MgIrO₄ (space group #13)
functional: r2SCAN
computed band-gap energy: 0.43 eV

1T-titanium diselenide (space group #164), scheme: MBD-FI, parts: layers
functional: HSE06+TS (on r2SCAN+rVV10's structures)
exfoliation energy per unit area (HSE06+TS-vdW): 31.45 meV/Å^2

orthorhombic zinc tantalate, Zn self-interstitial
functional: r2SCAN, against HSE06's band edges
energy separation between the deepest defect level and the nearest band edge: 0.37 eV

hafnium pentatelluride (HfTe₅) (space group #63), scheme: MBD-FI, parts: layers
functional: HSE06 without dispersion (on r2SCAN+rVV10's structures)
exfoliation energy per unit area from dispersion-uncorrected HSE06: 0.0 meV/Å^2

double perovskite Ba₂MnMoO₆
functional: r2SCAN
shear modulus: 67 GPa
Young's modulus of elasticity: 173 GPa

UCu₅In (space group #62)
functional: r2SCAN
mass per unit volume: 10.30 g/cm³
formation energy ΔEcp relative to the most competing phases: -28 meV atom⁻¹
E_coh: 3.99 eV per atom
total DOS at the Fermi energy: 0.66 per eV per atom

Sc₁₂Al₁₁SbN₂₄ (space group #6)
functional: HSE06
computed band-gap energy: 1.98 eV

kyawthuite (BiSbO4) (space group C2/c)
functional: HSE06
computed Eg^dir: 4.41 eV
computed band gap including spin-orbit coupling: 4.10 eV